Calculated properties

CrKLiO4 [I-4, no. 82]
functional: r2SCAN+rVV10
remark: doubtful
harmonic average of the effective mass of holes over crystal directions: 5.656 m₀

C22H2F10O2Se3 [P-1, no. 2]
functional: r2SCAN+D3(BJ)
harmonic average of the effective mass of holes over crystal directions: 7.100 m₀

LiNCO [R-3]
functional: rev-vdW-DF2
harmonic average of the effective mass of holes over crystal directions: 3.004 m₀

Y2Si2S7 [C2/m]
functional: DFT (r2SCAN)
harmonic average of the effective mass of holes over crystal directions: 0.972 m₀
Hill-averaged shear modulus GH: 25.37 GPa
isotropic Young's modulus in the Voigt–Reuss–Hill (VRH) scheme: 66.49 GPa
polycrystalline Poisson's ratio ν (Hill average): 0.311
longitudinal wave velocity of the polycrystalline aggregate: 5.710 km/s

MnNiTe [R3m, no. 160]
functional: DFT (r2SCAN)
harmonic average of the effective mass of holes over crystal directions: 0.140 m₀
largest on-site spin moment: 3.995 μB

Ge2HfO8Si [Pmmm, no. 47]
functional: vdW-DF3-opt2
harmonic average of the effective mass of holes over crystal directions: 1.766 m₀

Br4C phase II, at 2 GPa
functional: rVV10
harmonic average of the effective mass of holes over crystal directions: 4.061 m₀

BGa4P5 [R3m, no. 160]
functional: DFT (r2SCAN)
harmonic average of the effective mass of holes over crystal directions: 0.233 m₀

AlGdH6 [R-3m, no. 166]
functional: PBEsol+U+SOC
remark: doubtful
harmonic average of the effective mass of holes over crystal directions: 0.334 m₀

CaMn2O8 [P-3m1, no. 164]
functional: HSE06+D3(BJ)
remark: doubtful
harmonic average of the effective mass of holes over crystal directions: 2.641 m₀

AgCrP2S6 [P2/c, no. 13], +2.4% uniaxial strain along [001]
functional: r2SCAN+rVV10
remark: not the ground state; doubtful
harmonic average of the effective mass of holes over crystal directions: 0.965 m₀

HgPb2SeTe3Zn [Pmm2, no. 25]
functional: TASK
remark: doubtful
harmonic average of the effective mass of holes over crystal directions: 0.593 m₀

AlAuBrI3 [P1, no. 1]
functional: r2SCAN+D3(BJ)
remark: doubtful: this method may have relaxed the cell to another structure than the given one
harmonic average of the effective mass of holes over crystal directions: 0.970 m₀

AuBa4CuSb2 [P4/mmm, no. 123]
functional: DFT (LDA)
harmonic average of the effective mass of holes over crystal directions: 0.153 m₀

CS2 [P4_2/mnm, no. 136], at 1.5 GPa
functional: HSE06+D3(BJ)
remark: doubtful
harmonic average of the effective mass of holes over crystal directions: 0.791 m₀

F2HLi [R-3m, no. 166]
functional: DFT-PBEsol
harmonic average of the effective mass of holes over crystal directions: 4.013 m₀

GaAl5P5As [P3m1]
functional: vdW-DF3-opt1
harmonic average of the effective mass of holes over crystal directions: 0.372 m₀

RbRhS2 [R3m, no. 160]
functional: BEEF-vdW
harmonic average of the effective mass of holes over crystal directions: 1.416 m₀
Hill-averaged shear modulus GH: 32.60 GPa
isotropic Young's modulus in the Voigt–Reuss–Hill (VRH) scheme: 82.77 GPa
stiffness matrix element C11: 118.3 GPa
stiffness matrix element C12: 42.90 GPa

ordered Si0.5Ge0.5O2 [I-4, no. 82]
functional: DFT-PBEsol
remark: doubtful
harmonic average of the effective mass of holes over crystal directions: 5.448 m₀

wolframite InNbO4, -1% biaxial strain in the (001) plane
functional: AM05
remark: doubtful
harmonic average of the effective mass of holes over crystal directions: 1.964 m₀

SnGeSi6 [I-4], +1.2% biaxial strain in the (100) plane
functional: TASK
harmonic average of the effective mass of holes over crystal directions: 0.177 m₀

NaBrF [I4/mmm], on the lattice of NaClF
functional: DFT (r2SCAN)
harmonic average of the effective mass of holes over crystal directions: 0.947 m₀

Ge2H8NO2P [P2_1/c, no. 14]
functional: rVV10
remark: doubtful: it relaxed to a cell whose proportions differ from the given one's by over 8%
harmonic average of the effective mass of holes over crystal directions: 6.347 m₀
Hill-averaged shear modulus GH: 6.17 GPa
isotropic Young's modulus in the Voigt–Reuss–Hill (VRH) scheme: 15.56 GPa
polycrystalline Poisson's ratio ν (Hill average): 0.261

Ag2Cl6LiSb [R3, no. 146]
functional: WC
harmonic average of the effective mass of holes over crystal directions: 2.258 m₀